lone Co adatom on bare wurtzite ZnO(10-10) | transition-state theory on r2SCAN+rVV10 (remark: this method missed its lab check on barriers; functionals disagree on its spin) | hopping rate per path in the second easiest direction at 25 °C 1.4e-08 s⁻¹ | hopping rate per path in the second easiest direction at 100 °C 0.00018 s⁻¹ | hopping rate per path in the second easiest direction at 250 °C 9.1 s⁻¹ | hopping rate per path in the second easiest direction at 400 °C 3700 s⁻¹
amorphous SiO2 surface with 4.1 OH groups per nm², band of the Si-O stretch of O bonded to Hf and Si (mixed with the Si-O stretch of OH bonded to Si; the lower in wavenumber of 2 such; 4 modes per cell) at the reacting site after the step O-H* + (O)2Hf(C5H5)(NMe2)* → (O)3Hf(C5H5)* + HNMe2 (earlier: HfCp(NMe2)3 binds at O-H and loses NMe2 as HNMe2, then the grafted group loses NMe2 as HNMe2 to another O-H), 1.5 nm² supercell | PBEsol (remark: not checked against measurements; one small patch, and a learned potential made the glass; the product may have lower forms) | infrared intensity I_⊥ (per cell, field perpendicular to the surface plane) 96 km/mol
clean α-Al2O3(1-102) surface, ordered monolayer of the thiol C10H5F17S (R-SH → RS* + H*, R = 1H,1H,2H,2H-perfluorodecyl, H* on a surface anion), 2.05 molecules per square nanometre, with 1 in the computational cell | rev-vdW-DF2 (remark: this kind of calculation missed its lab check; such changes were mostly too negative) | coating-induced vacuum level shift without band bending 0.01 eV
exchange reaction BBr3(g) + GeH4(g) → BHBr2(g) + GeH3Br(g) | CCSD(T)//ωB97X-D3(BJ) (remark: not checked against measurements; its basis overbinds saddles with such heavy atoms, so the barrier is probably too low) | enthalpic barrier at 298 K from infinitely separated reactants along the singlet reaction path 93.8 kJ mol⁻¹
ordered Hf0.5Zr0.5O2 in Pc, no. 7, Sc substitutional on Hf next to an Y substitutional on Zr, polar orthorhombic phase, Hf and Zr in alternate (001) planes, charge -1, spin 1/2, about C1 symmetry, nucleus: O with 2 Hf at 2.04 to 2.24 Å and 1 Zr at 2.18 Å, 2.45 Å from the atom with the most spin | r2SCAN on HSE06 geometries (remark: this charge is never the stable one) | ¹⁷O C_Q -2.77 MHz | atomic spin population (Voronoi partitioning) 0.183 electrons
H-terminated Si(001)-(2×1) under +3.0% in-plane strain, neutral S atom on Si's site, surface cell area 2.51 nm² | RPBE//r2SCAN+rVV10 (remark: r2SCAN+rVV10 missed its lab check; includes a rearrangement of the surface; may include the trapping of the dopant's carrier) | segregation energy from the ninth to the second atomic layer, negative if favourable -0.31 eV | E_seg(9→3), inter-row site, negative = favourable 0.11 eV | segregation energy from the ninth to the fourth atomic layer (between the dimer rows), negative if favourable 0.16 eV
OH on Se's site in free-standing monolayer SnSe (puckered) | rev-vdW-DF2 (remark: a carrier spreads over the cell; a lower bound, as the guest's own compounds aren't counted; not checked against measurements) | charge-neutral formation energy, Sn-rich limit, with O2 and H2 molecules as the O and H references -1.66 eV | charge-neutral formation energy, Se-rich limit, with O2 and H2 molecules as the O and H references -0.97 eV
one HCl molecule on free-standing monolayer 1H-MoS2 with a vacancy of one Mo and all its six S neighbours | RPBE-D3(0) on r2SCAN+rVV10 geometries (remark: r2SCAN+rVV10 missed its lab check on the few such cases measured; the empty opening is metastable; one such state, which may not be the lowest) | energy of the dissociatively chemisorbed state relative to the isolated molecule and sheet -3.24 eV
low-density a-InGaZnO4 (ρ = 5.53 g/cm³), O atom (bonded to 1 In, 1 Ga and 1 Zn; 2.50 Å from the defect) at an O vacancy with one H 2.7 Å away (charge -1; as H on metal; the missing O was bonded to 2 In and 1 Zn; the metals nearest to the vacant site are Zn at 1.7 Å, In at 1.7 Å, In at 2.3 Å, Zn at 3.2 Å and In at 3.3 Å) | HSE06 on r2SCAN geometries (remark: such values missed their lab check; a learned potential made the glass; metals trap two of the electrons, and in HSE06 such forms are almost never as stable as charge +1) | ¹⁷O C_Q 5.72 MHz
reaction Mo(NH3)Cp2* → MoCp2* + NH3* on Mo/N-terminated β-Mo2N(001) | harmonic transition-state theory on RPBE//rev-vdW-DF2 (remark: an adsorbate's ring lies on the surface, and has nearly left its metal; the barrier may be far too high, as the path may not begin at the reactant's lowest pose) | log10 of the forward rate constant in s⁻¹ at 200 °C 9.3 | log10 of the forward rate constant in s⁻¹ at 300 °C 9.9 | log10 of the forward rate constant in s⁻¹ at 400 °C 10.3
baddeleyite-type HfO2, In substitutional on Hf next to a Zr substitutional on Hf, charge +1, spin 1, about C1 symmetry, nucleus: O with 2 Hf at 2.07 to 2.10 Å and 1 In at 2.08 Å, 2.77 Å from the atom with the most spin | PBEsol on HSE06 geometries | a_iso(¹⁷O) -3.89 MHz | anisotropic ¹⁷O hyperfine coupling constant b (A∥ = a + 2b) 4.40 MHz | ¹⁷O C_Q -1.84 MHz | atomic spin population (Voronoi partitioning) 0.110 electrons
gaseous ZnCl2(OH2), name: aquadichlorozinc | binary-encounter-Bethe (BEB) theory on G0W0 levels//ωB97X-D3(BJ) (remark: this method missed its lab check) | peak value of the total electron ionisation cross-section Q_ion 12.1 Å²
NbBr5 + SiHCl3 → Nb(SiCl3)Br4 + HBr (silylation, gas phase) | ωB97X-D3(BJ) | r(H–Br) for the bond formed in the second product 1.42 Å | Mayer bond order of the new H-Br bond in the second product 0.99
CH3C on Al-terminated D0₂₃-ZrAl3(110) | rev-vdW-DF2 | shortest C–Al bond length between adsorbate and surface 1.92 Å | shortest C–Zr bond length between adsorbate and surface 2.52 Å | intra-adsorbate C–C bond length 1.54 Å | C–H bond length in the adsorbate 1.10 Å
O vacancy near the interface of SiO2 on relaxed Si0.25Ge0.75(001), SiO2 (amorphous), 0.5 Å in from interface 2, site with silicon coordination 2, μ_e at the Si0.25Ge0.75 valence band top, energy referred to O2 molecules | HISS (remark: one site in one model; not checked against measurements) | defect formation energy in charge state 0 5.35 eV
GaN, Ge substitutional on Ga next to a N self-interstitial, charge +1, spin 1/2, about C1 symmetry, nucleus: Ga with 4 N at 1.91 to 1.94 Å, 2.64 Å from the atom with the most spin | HSE06 | C_Q(⁶⁹Ga) 28.8 MHz | electric field gradient asymmetry parameter 0.40 | atomic spin population (Voronoi partitioning) 0.018 electrons | atomic s spin population ρ_s (PAW sphere) 0.005 electrons | N_p↑ − N_p↓ in the atom's PAW sphere 0.015 electrons | atomic d spin population ρ_d (PAW sphere) 0.008 electrons